low-density a-InGaZnO4 model with ρ = 5.53 g·cm⁻³, Ga atom (bonded to 4 O; 3.76 Å from the defect) at an O vacancy (charge 0; the missing O was bonded to 1 In, 1 Ga and 1 Zn; nearest metals Ga at 1.5 Å, Zn at 1.7 Å, In at 2.1 Å, Ga at 2.8 Å and Ga at 3.3 Å) by r²SCAN (remark: not checked against measurements; a learned potential made the glass; with the core hole its sign may differ) => initial-state Ga 1s binding-energy shift (relative to its element's mean in the defect-free film) 0.49 eV, initial-state Ga 1s binding-energy shift (relative to the same atom without the defect) 0.05 eV